Simulation summary

Crystal	Space group	Theory	Result
monoclinic O14PtSi2Sr8	No. 5	r²SCAN	elastic stiffness constant C46 4.0 GPa
Be3ClLi4O12P3 sodalite	-	r²SCAN	Froehlich coupling parameter of the electron polaron 2.03; electron-polaron binding energy Eb 194 meV; polaronic electron mass 0.84 m₀; hole–LO-phonon Fröhlich coupling αh 8.30; mean polar LO phonon energy 93 meV